r2SCAN+rVV10 gives the reaction O-H* + MoO2Br2 → O-MoO2Br* + HBr on β-Si$_{3}$N$_{4}$(0001) surface terminated with 6.0 OH nm⁻² and 6.0 NH nm⁻² (1.50 nm² cell) (remark: this method missed its lab check on barriers; the slab has a lower form) an activation energy E$_{a}$ referenced to the adsorbed state of 1.02 eV and an apparent barrier (transition state vs. separated reactants) of 0.20 eV.

LAK on r2SCAN geometries predicts that a Zn atom (neighbours O at 2.03, 2.06, 2.10, 2.13 and 2.22 Å; H at 1.83 Å; nearest metal Ga at 2.86 Å; 1.83 Å from the defect) at interstitial H (charge 0; as H on metal; nearest metals Zn at 1.7 Å, Zn at 1.8 Å, Ga at 2.9 Å, Zn at 3.4 Å and Zn at 3.5 Å) in amorphous InGaZnO$_{4}$ cooled from the melt at 3 K/ps (remark: a learned potential made the glass; the isotropic part lacks core polarization; this form is never the stable one in HSE06) has a contact hyperfine coupling to the Zn-67 nucleus of -33.5 MHz, a ⁶⁷Zn hyperfine tensor eigenvalue closest to zero of -17.4 MHz, a ⁶⁷Zn hyperfine coupling A$_{yy}$ (intermediate-magnitude principal value) of -39.1 MHz and a principal ⁶⁷Zn HFCC (largest in magnitude) of -43.9 MHz.